DFT results

| Compound | Case | Functional | Remark | Separation of the antimony atom from its closest neighbor [Å] |
|---|---|---|---|---|
| an extra Sb atom in organosilicate glass (SiCOH) with one methyl group to three Si | charge +2, mean over cells' lowest sites | r2SCAN | this method missed its lab check; the glass is a bond-switching model | 2.17 |